Q: What does r2SCAN give for Au4Y3Si4 (No. 71)?
A: The imaginary dielectric function ε_2 (interband only) at 3 eV is 17 and the imaginary dielectric function ε_2 (interband only) at 5 eV is 7.7.

Q: What does r2SCAN give for ReHfSi (No. 189)?
A: The imaginary dielectric function ε_2 (interband only) at 3 eV is 19 and the imaginary dielectric function ε_2 (interband only) at 5 eV is 12.

Q: What does r2SCAN give for Ga3NiMg4 (No. 25)?
A: The imaginary dielectric function ε_2 (interband only) at 0.5 eV is 92, the imaginary dielectric function ε_2 (interband only) at 0.75 eV is 51, the imaginary dielectric function ε_2 (interband only) at 1 eV is 30, the imaginary dielectric function ε_2 (interband only) at 1.25 eV is 27, the imaginary dielectric function ε_2 (interband only) at 1.5 eV is 30 and the imaginary dielectric function ε_2 (interband only) at 2 eV is 25.

Task: estimate the r2SCAN result for NbTaSi (No. 69).
Answer: imaginary dielectric function ε_2 (interband only) at 0.5 eV 70, imaginary dielectric function ε_2 (interband only) at 0.75 eV 41, imaginary dielectric function ε_2 (interband only) at 1 eV 29, imaginary dielectric function ε_2 (interband only) at 1.25 eV 26, imaginary dielectric function ε_2 (interband only) at 1.5 eV 26 and imaginary dielectric function ε_2 (interband only) at 2 eV 24

Q: What does r2SCAN give for Zn3NiMg (No. 1)?
A: The imaginary dielectric function ε_2 (interband only) at 0.5 eV is 93, the imaginary dielectric function ε_2 (interband only) at 0.75 eV is 59, the imaginary dielectric function ε_2 (interband only) at 1 eV is 40, the imaginary dielectric function ε_2 (interband only) at 1.25 eV is 31, the imaginary dielectric function ε_2 (interband only) at 1.5 eV is 28 and the imaginary dielectric function ε_2 (interband only) at 2 eV is 25.

Q: What does r2SCAN give for Ag3RhSr4 (No. 25)?
A: The imaginary dielectric function ε_2 (interband only) at 3 eV is 6.2 and the imaginary dielectric function ε_2 (interband only) at 5 eV is 2.6.

Task: estimate the r2SCAN result for Mo5NbTa4 (No. 123).
Answer: imaginary dielectric function ε_2 (interband only) at 3 eV 20 and imaginary dielectric function ε_2 (interband only) at 5 eV 19

Q: What does r2SCAN give for SnIr2Mg (No. 123)?
A: The imaginary dielectric function ε_2 (interband only) at 3 eV is 12 and the imaginary dielectric function ε_2 (interband only) at 5 eV is 8.1.

Task: estimate the r2SCAN result for Al2Cu2La3 (No. 71).
Answer: imaginary dielectric function ε_2 (interband only) at 0.5 eV 82, imaginary dielectric function ε_2 (interband only) at 0.75 eV 57, imaginary dielectric function ε_2 (interband only) at 1 eV 39, imaginary dielectric function ε_2 (interband only) at 1.25 eV 31, imaginary dielectric function ε_2 (interband only) at 1.5 eV 26 and imaginary dielectric function ε_2 (interband only) at 2 eV 16

Task: estimate the r2SCAN result for Ni6NbTe2 (No. 107).
Answer: imaginary dielectric function ε_2 (interband only) at 0.5 eV 54, imaginary dielectric function ε_2 (interband only) at 0.75 eV 50, imaginary dielectric function ε_2 (interband only) at 1 eV 46, imaginary dielectric function ε_2 (interband only) at 1.25 eV 34, imaginary dielectric function ε_2 (interband only) at 1.5 eV 32 and imaginary dielectric function ε_2 (interband only) at 2 eV 27

Q: What does r2SCAN give for IrWVTi (No. 216)?
A: The imaginary dielectric function ε_2 (interband only) at 0.5 eV is 62, the imaginary dielectric function ε_2 (interband only) at 0.75 eV is 55, the imaginary dielectric function ε_2 (interband only) at 1 eV is 51, the imaginary dielectric function ε_2 (interband only) at 1.25 eV is 86, the imaginary dielectric function ε_2 (interband only) at 1.5 eV is 71 and the imaginary dielectric function ε_2 (interband only) at 2 eV is 31.

Q: What does r2SCAN give for Ga4Au3CuCa2 (No. 115)?
A: The imaginary dielectric function ε_2 (interband only) at 0.5 eV is 122, the imaginary dielectric function ε_2 (interband only) at 0.75 eV is 47, the imaginary dielectric function ε_2 (interband only) at 1 eV is 27, the imaginary dielectric function ε_2 (interband only) at 1.25 eV is 21, the imaginary dielectric function ε_2 (interband only) at 1.5 eV is 15 and the imaginary dielectric function ε_2 (interband only) at 2 eV is 18.